DFT results

formula & case & theory & remark & excess stress per surface in the direction of the 5.08 Å cell edge (positive values tensile) [N/m] & excess stress per surface transverse to the 5.08 Å cell edge (positive values tensile) [N/m] & absolute in-plane excess shear stress per surface parallel to the 5.08 Å cell edge [N/m] \\
\hline
slab model of the tetragonal ZrO$_{2}$ (001) surface (P42/nmc, free-standing, 4 cation layers) & indices based on a 3.6 × 3.6 × 5.2 Å unit cell, F substituted for 2 O per 26 Å² on each face, 2 F per O removed & r²SCAN+rVV10 & not checked against measurements; the film left that phase as it relaxed, and what it became depends on the search & -0.78 & -5.93 & 0.01 \\